Relaxed structures from a DFT study of OH adsorbed on Si-terminated MnP-type RhSi(011) (axes b < a < c) precovered with 12.6 Si per nm²

They can include metastable forms and reference structures, such as a clean host or a free molecule. Learned potentials proposed many of the starting structures, and made any amorphous part.

A slab (HORh48Si68), relaxed in rev-vdW-DF2 with the first 48 atoms held:
118
Lattice="13.2151 0 0 -5.5688 11.9845 0 0 0 25" pbc="T T F"
Si 12.645 1.027 6
Si 5.431 1.414 6
Si 7.949 4.023 6
Si 0.735 4.41 6
Si 3.253 7.019 6
Si 9.255 7.406 6
Si -1.443 10.016 6
Si 4.559 10.403 6
Rh 10.353 0.718 6.726
Rh 1.421 2.201 6.726
Rh 5.657 3.714 6.726
Rh 9.94 5.197 6.726
Rh 0.961 6.71 6.726
Rh 5.244 8.194 6.726
Rh -3.735 9.707 6.726
Rh 0.548 11.19 6.726
Rh 3.475 0.243 6.992
Rh 7.711 1.756 6.992
Rh -1.221 3.239 6.992
Rh 3.015 4.752 6.992
Rh 7.298 6.235 6.992
Rh -1.681 7.748 6.992
Rh 2.602 9.231 6.992
Rh 6.838 10.744 6.992
Si 3.701 2.543 7.718
Si 9.702 2.93 7.718
Si -0.995 5.539 7.718
Si 5.006 5.926 7.718
Si 7.524 8.535 7.718
Si 0.31 8.922 7.718
Si 2.828 11.531 7.718
Si -4.386 11.918 7.718
Si 0.161 2.173 8.795
Si 6.162 2.559 8.795
Si 8.68 5.169 8.795
Si 1.466 5.556 8.795
Si 3.984 8.165 8.795
Si -3.23 8.552 8.795
Si -0.712 11.161 8.795
Si 5.289 11.548 8.795
Rh 6.848 0.35 9.521
Rh 11.084 1.863 9.521
Rh 2.152 3.346 9.521
Rh 6.388 4.859 9.521
Rh -2.544 6.343 9.521
Rh 1.692 7.856 9.521
Rh 5.975 9.339 9.521
Rh -3.004 10.852 9.521
Rh 4.211 1.394 9.777
Rh 8.454 2.927 9.812
Rh -0.474 4.404 9.799
Rh 3.758 5.904 9.806
Rh 8.054 7.409 9.786
Rh -0.947 8.911 9.787
Rh 3.352 10.397 9.764
Rh 7.583 11.919 9.803
Si 9.108 0.707 10.545
Si 1.947 1.08 10.519
Si 4.445 3.691 10.514
Si 10.45 4.09 10.489
Si -0.286 6.712 10.525
Si 5.775 7.05 10.526
Si 8.247 9.717 10.478
Si 1.074 10.072 10.456
Si 4.76 9.436 11.549
Si 5.609 0.4 11.574
Si 11.619 0.793 11.587
Si 0.957 3.4 11.602
Si 9.464 6.37 11.621
Si 2.268 6.762 11.568
Si -2.463 9.767 11.598
Si 6.919 3.797 11.664
Rh 2.487 9.087 12.3
Rh 3.326 0.092 12.402
Rh 7.629 1.566 12.39
Rh -1.365 3.065 12.369
Rh 2.942 4.572 12.441
Rh 7.154 6.101 12.396
Rh -1.754 7.552 12.428
Rh -0.21 10.047 12.45
Rh 6.784 10.637 12.432
Rh 8.79 8.569 12.52
Rh 0.692 1.138 12.628
Rh 4.976 2.58 12.565
Rh 9.199 4.073 12.562
Rh 0.293 5.563 12.608
Rh 4.493 7.093 12.688
Rh 4.096 11.561 12.652
Si 6.466 8.355 13.047
Si 1.68 11.328 13.227
Si 2.675 2.361 13.338
Si -2.051 5.33 13.334
Si 0.552 7.917 13.272
Si -4.115 10.855 13.318
Si 9.968 1.85 13.38
Si 5.231 4.866 13.416
Si -0.557 2.188 14.41
Si 1.945 5.469 14.432
Si 2.902 7.785 14.409
Si 6.462 1.504 14.535
Si 5.537 10.356 14.526
Si 7.681 6.944 14.712
Si 3.16 10.144 14.711
Si -1.983 11.357 14.722
Si 9 4.954 14.849
Si 7.335 11.847 14.828
Si -0.213 4.471 14.933
Si -1.857 7.77 14.911
Si 8.514 2.649 15.016
Si -3.997 8.668 14.979
Si -0.357 9.676 14.991
Si 4.123 1.639 15.067
O 5.394 4.569 15.065
Si 5.418 7.918 15.199
H 5.534 5.346 15.643
Si 1.335 11.266 15.776
Si -2.108 5.596 15.89
Si -4.005 10.816 15.926

A slab (HORh48Si68), relaxed in rev-vdW-DF2 with the first 48 atoms held:
118
Lattice="13.2151 0 0 -5.5688 11.9845 0 0 0 25" pbc="T T F"
Si 12.645 1.027 6
Si 5.431 1.414 6
Si 7.949 4.023 6
Si 0.735 4.41 6
Si 3.253 7.019 6
Si 9.255 7.406 6
Si -1.443 10.016 6
Si 4.559 10.403 6
Rh 10.353 0.718 6.726
Rh 1.421 2.201 6.726
Rh 5.657 3.714 6.726
Rh 9.94 5.197 6.726
Rh 0.961 6.71 6.726
Rh 5.244 8.194 6.726
Rh -3.735 9.707 6.726
Rh 0.548 11.19 6.726
Rh 3.475 0.243 6.992
Rh 7.711 1.756 6.992
Rh -1.221 3.239 6.992
Rh 3.015 4.752 6.992
Rh 7.298 6.235 6.992
Rh -1.681 7.748 6.992
Rh 2.602 9.231 6.992
Rh 6.838 10.744 6.992
Si 3.701 2.543 7.718
Si 9.702 2.93 7.718
Si -0.995 5.539 7.718
Si 5.006 5.926 7.718
Si 7.524 8.535 7.718
Si 0.31 8.922 7.718
Si 2.828 11.531 7.718
Si -4.386 11.918 7.718
Si 0.161 2.173 8.795
Si 6.162 2.559 8.795
Si 8.68 5.169 8.795
Si 1.466 5.556 8.795
Si 3.984 8.165 8.795
Si -3.23 8.552 8.795
Si -0.712 11.161 8.795
Si 5.289 11.548 8.795
Rh 6.848 0.35 9.521
Rh 11.084 1.863 9.521
Rh 2.152 3.346 9.521
Rh 6.388 4.859 9.521
Rh -2.544 6.343 9.521
Rh 1.692 7.856 9.521
Rh 5.975 9.339 9.521
Rh -3.004 10.852 9.521
Rh 4.211 1.397 9.779
Rh 8.454 2.927 9.811
Rh -0.473 4.404 9.8
Rh 3.758 5.904 9.809
Rh 8.054 7.407 9.787
Rh -0.947 8.909 9.787
Rh 3.352 10.396 9.763
Rh 7.583 11.921 9.799
Si 9.109 0.707 10.543
Si 1.945 1.083 10.516
Si 4.444 3.691 10.522
Si 10.451 4.09 10.489
Si -0.285 6.711 10.527
Si 5.779 7.049 10.522
Si 8.246 9.717 10.477
Si 1.072 10.072 10.456
Si 4.758 9.433 11.548
Si 5.608 0.401 11.572
Si 11.619 0.795 11.586
Si 0.963 3.404 11.607
Si 9.463 6.369 11.623
Si 2.264 6.759 11.571
Si -2.467 9.759 11.594
Si 6.92 3.797 11.661
Rh 2.481 9.087 12.298
Rh 3.318 0.08 12.381
Rh 7.633 1.567 12.387
Rh -1.364 3.067 12.371
Rh 7.15 6.102 12.406
Rh -1.754 7.552 12.43
Rh -0.213 10.053 12.449
Rh 6.783 10.636 12.414
Rh 2.949 4.574 12.462
Rh 8.785 8.566 12.517
Rh 0.692 1.137 12.626
Rh 4.975 2.571 12.576
Rh 9.198 4.074 12.561
Rh 0.295 5.565 12.614
Rh 4.492 7.1 12.664
Rh 4.098 11.56 12.653
Si 6.462 8.358 13.063
Si 1.684 11.325 13.22
Si 2.678 2.349 13.339
Si -2.053 5.33 13.337
Si 0.552 7.923 13.276
Si -4.121 10.852 13.311
Si 9.969 1.85 13.381
Si 5.242 4.879 13.402
Si -0.556 2.186 14.41
Si 1.94 5.486 14.442
Si 2.926 7.789 14.414
Si 6.459 1.488 14.522
Si 5.543 10.342 14.516
Si 7.648 6.925 14.747
Si 3.163 10.149 14.708
Si -1.976 11.35 14.702
Si 7.335 11.843 14.823
Si -0.216 4.471 14.934
Si 8.985 4.949 14.85
Si -1.878 7.768 14.911
Si 8.508 2.642 15.012
Si -4.022 8.658 14.978
Si -0.357 9.659 14.996
Si 4.118 1.623 15.097
O 5.495 4.803 15.065
Si 5.405 7.891 15.221
H 5.036 4.083 15.544
Si 1.333 11.261 15.778
Si -2.119 5.591 15.886
Si -4.001 10.811 15.913

A slab (HORh48Si68), relaxed in rev-vdW-DF2 with the first 48 atoms held:
118
Lattice="13.2151 0 0 -5.5688 11.9845 0 0 0 25" pbc="T T F"
Si 12.645 1.027 6
Si 5.431 1.414 6
Si 7.949 4.023 6
Si 0.735 4.41 6
Si 3.253 7.019 6
Si 9.255 7.406 6
Si -1.443 10.016 6
Si 4.559 10.403 6
Rh 10.353 0.718 6.726
Rh 1.421 2.201 6.726
Rh 5.657 3.714 6.726
Rh 9.94 5.197 6.726
Rh 0.961 6.71 6.726
Rh 5.244 8.194 6.726
Rh -3.735 9.707 6.726
Rh 0.548 11.19 6.726
Rh 3.475 0.243 6.992
Rh 7.711 1.756 6.992
Rh -1.221 3.239 6.992
Rh 3.015 4.752 6.992
Rh 7.298 6.235 6.992
Rh -1.681 7.748 6.992
Rh 2.602 9.231 6.992
Rh 6.838 10.744 6.992
Si 3.701 2.543 7.718
Si 9.702 2.93 7.718
Si -0.995 5.539 7.718
Si 5.006 5.926 7.718
Si 7.524 8.535 7.718
Si 0.31 8.922 7.718
Si 2.828 11.531 7.718
Si -4.386 11.918 7.718
Si 0.161 2.173 8.795
Si 6.162 2.559 8.795
Si 8.68 5.169 8.795
Si 1.466 5.556 8.795
Si 3.984 8.165 8.795
Si -3.23 8.552 8.795
Si -0.712 11.161 8.795
Si 5.289 11.548 8.795
Rh 6.848 0.35 9.521
Rh 11.084 1.863 9.521
Rh 2.152 3.346 9.521
Rh 6.388 4.859 9.521
Rh -2.544 6.343 9.521
Rh 1.692 7.856 9.521
Rh 5.975 9.339 9.521
Rh -3.004 10.852 9.521
Rh 4.217 1.402 9.778
Rh 8.449 2.929 9.818
Rh -0.473 4.404 9.803
Rh 3.758 5.91 9.806
Rh 8.059 7.396 9.794
Rh -0.952 8.908 9.777
Rh 3.347 10.397 9.756
Rh 7.588 11.932 9.765
Si 8.236 9.72 10.45
Si 9.098 0.709 10.532
Si 1.946 1.084 10.508
Si 4.452 3.689 10.548
Si 10.451 4.086 10.491
Si -0.292 6.713 10.511
Si 5.816 7.037 10.505
Si 1.061 10.08 10.461
Si 4.734 9.348 11.541
Si 5.617 0.402 11.586
Si 11.615 0.784 11.567
Si 0.952 3.38 11.6
Si 9.437 6.352 11.637
Si 2.219 6.735 11.574
Si -2.492 9.737 11.596
Si 6.923 3.819 11.692
Rh 6.752 10.597 12.239
Rh 2.433 9.079 12.256
Rh 3.317 0.101 12.369
Rh 7.62 1.545 12.417
Rh -1.368 3.038 12.374
Rh -1.776 7.525 12.385
Rh -0.253 10.058 12.444
Rh 2.919 4.54 12.456
Rh 7.154 6.132 12.478
Rh 4.418 7.059 12.464
Rh 8.738 8.544 12.478
Rh 0.679 1.108 12.616
Rh 4.992 2.595 12.632
Rh 9.205 4.052 12.561
Rh 0.277 5.548 12.585
Rh 4.082 11.505 12.598
Si 1.706 11.254 13.234
Si 2.661 2.332 13.34
Si -2.044 5.309 13.343
Si 0.562 7.928 13.279
Si 6.397 8.337 13.253
Si -4.168 10.821 13.256
Si 9.973 1.791 13.362
Si 5.204 4.901 13.417
Si -0.536 2.181 14.407
Si 1.901 5.572 14.374
Si 5.542 10.334 14.364
Si 6.495 1.392 14.557
Si 3.182 9.71 14.574
Si -1.939 11.168 14.599
Si 3.591 7.315 14.741
Si -2.047 7.701 14.843
Si 7.319 11.829 14.789
Si 9.046 4.832 14.883
Si 7.529 6.638 14.935
Si 4.125 1.459 15.019
Si 8.547 2.538 15.036
Si -0.162 4.463 14.966
Si 8.964 8.517 14.966
Si -0.344 9.429 15.004
Si 5.363 5.9 15.6
Si 1.447 10.995 15.738
Si -4.028 10.706 15.818
Si -2.104 5.551 15.891
O 5.349 5.215 17.114
H 4.527 4.796 17.419
